Computed values

amorphous Ga-Zn-O with Ga:Zn = 1:1, Zn atom (bonded to 4 O; 2.69 Å from the defect) at interstitial H (charge +1; as a hydroxyl; nearest metals Zn at 2.3 Å, Ga at 2.3 Å, Zn at 2.4 Å, Ga at 2.6 Å and Ga at 2.6 Å) by DFT-r2SCAN (remark: not checked against measurements; a learned potential made the glass; without the cell's charged background, about 0.2 eV higher per unit of positive charge; with the core hole its sign may differ) => initial-state Zn 1s binding-energy shift (relative to its element's mean in the defect-free film) 0.10 eV, initial-state Zn 1s binding-energy shift (relative to the same atom without the defect) 0.22 eV
amorphous Ga-Zn-O with Ga:Zn = 1:5, Zn atom (bonded to 4 O; 3.83 Å from the defect) at an O vacancy (charge +2; the missing O was bonded to 4 Zn; nearest metals Zn at 2.3 Å, Zn at 2.4 Å, Zn at 2.6 Å, Zn at 3.3 Å and Zn at 3.4 Å) by DFT-r2SCAN (remark: not checked against measurements; a learned potential made the glass; without the cell's charged background, about 0.2 eV higher per unit of positive charge; with the core hole its sign may differ) => initial-state Zn 1s binding-energy shift (relative to its element's mean in the defect-free film) -0.18 eV, initial-state Zn 1s binding-energy shift (relative to the same atom without the defect) 0.11 eV
amorphous phase of In-Ga-Zn-O with 5:1:6 cation stoichiometry, Zn atom (bonded to 4 O; 2.53 Å from the defect) at interstitial H (charge +1; as a hydroxyl; nearest metals In at 2.4 Å, Zn at 2.5 Å, In at 2.6 Å, In at 2.7 Å and In at 3.0 Å) by DFT-r2SCAN (remark: not checked against measurements; a learned potential made the glass; without the cell's charged background, about 0.2 eV higher per unit of positive charge; with the core hole its sign may differ) => initial-state Zn 1s binding-energy shift (relative to its element's mean in the defect-free film) -0.05 eV, initial-state Zn 1s binding-energy shift (relative to the same atom without the defect) 0.08 eV
amorphous phase of In-Ga-Zn-O with 1:1:4 cation stoichiometry, Zn atom (bonded to 4 O; 3.80 Å from the defect) at an O vacancy (charge +2; the missing O was bonded to 1 In, 1 Ga and 2 Zn; nearest metals Zn at 2.6 Å, In at 2.6 Å, Ga at 2.7 Å, Zn at 2.8 Å and Ga at 3.2 Å) by DFT-r2SCAN (remark: not checked against measurements; a learned potential made the glass; without the cell's charged background, about 0.2 eV higher per unit of positive charge; with the core hole its sign may differ) => initial-state Zn 1s binding-energy shift (relative to its element's mean in the defect-free film) -0.07 eV, initial-state Zn 1s binding-energy shift (relative to the same atom without the defect) -0.10 eV
amorphous In-Zn oxide (In:Zn = 1:5), Zn atom (bonded to 4 O; 3.69 Å from the defect) at interstitial H (charge -1; as a hydroxyl; nearest metals Zn at 2.4 Å, Zn at 2.4 Å, Zn at 2.6 Å, Zn at 2.8 Å and In at 2.9 Å) by DFT-r2SCAN (remark: not checked against measurements; a learned potential made the glass; it may ionize in a larger cell; metals trap two of the electrons, and in HSE06 such forms are almost never as stable as charge +1; without the cell's charged background, about 0.2 eV higher per unit of positive charge; with the core hole its sign may differ) => initial-state Zn 1s binding-energy shift (relative to its element's mean in the defect-free film) 0.34 eV, initial-state Zn 1s binding-energy shift (relative to the same atom without the defect) -0.08 eV
amorphous Ga-Zn-O with Ga:Zn = 1:2, Zn atom (bonded to 3 O; to 4 O without the defect; 2.40 Å from the defect) at an O vacancy with one H 3.8 Å away (charge -1; as H on metal; the missing O was bonded to 2 Ga and 1 Zn; the metals nearest to the vacant site are Zn at 1.7 Å, Ga at 1.8 Å, Zn at 2.1 Å, Zn at 2.4 Å and Zn at 2.8 Å) by DFT-r2SCAN (remark: not checked against measurements; a learned potential made the glass; metals trap two of the electrons, and in HSE06 such forms are almost never as stable as charge +1; without the cell's charged background, about 0.2 eV higher per unit of positive charge; with the core hole its sign may differ) => initial-state Zn 1s binding-energy shift (relative to its element's mean in the defect-free film) 1.10 eV, initial-state Zn 1s binding-energy shift (relative to the same atom without the defect) 0.41 eV
amorphous phase of In-Ga-Zn-O with 2:1:3 cation stoichiometry, Zn atom (bonded to 4 O; 3.32 Å from the defect) at an O vacancy (charge +2; the missing O was bonded to 3 In and 1 Zn; nearest metals In at 2.3 Å, In at 2.3 Å, In at 2.4 Å, Zn at 2.8 Å and Zn at 3.3 Å) by DFT-r2SCAN (remark: not checked against measurements; a learned potential made the glass; without the cell's charged background, about 0.2 eV higher per unit of positive charge; with the core hole its sign may differ) => initial-state Zn 1s binding-energy shift (relative to its element's mean in the defect-free film) -0.28 eV, initial-state Zn 1s binding-energy shift (relative to the same atom without the defect) -0.13 eV
amorphous In-Zn-O with In:Zn = 1:3, Zn atom (bonded to 4 O; 3.19 Å from the defect) at an O vacancy (charge +2; the missing O was bonded to 2 In and 2 Zn; nearest metals Zn at 2.3 Å, Zn at 2.4 Å, In at 2.5 Å, In at 2.6 Å and Zn at 2.9 Å) by DFT-r2SCAN (remark: not checked against measurements; a learned potential made the glass; without the cell's charged background, about 0.2 eV higher per unit of positive charge; with the core hole its sign may differ) => initial-state Zn 1s binding-energy shift (relative to its element's mean in the defect-free film) 0.01 eV, initial-state Zn 1s binding-energy shift (relative to the same atom without the defect) 0.18 eV